Q: What does r²SCAN give for filled skutterudite ThRu₄P₁₂?
A: The static permittivity is 37.4.

Q: What does r²SCAN give for MgZnGeO₄ (space group No. 91) (T/K = 600)?
A: The median free path (heat carriers) is 50 nm, the median speed (heat carriers) is 4.0 km/s and the median lifetime (heat carriers) is 10 ps.

Q: What does r²SCAN+rVV10 give for MgHgTe₂ (space group No. 31)?
A: The highest phonon frequency is 274 cm-1, the highest longitudinal phonon frequency at gamma is 274 cm-1, the mean phonon frequency is 122 cm-1, the Debye temperature of the mean phonon frequency is 233 K, the widest phonon gap is 95 cm-1 and the zero point energy is 22.6 meV/atom.

Task: estimate the r²SCAN result for Ba₄Cu₃SnO₉ (space group No. 223) (T/K = 600).
Answer: frequency below which heat is carried (50%) 60 cm-1 and frequency below which heat is carried (90%) 183 cm-1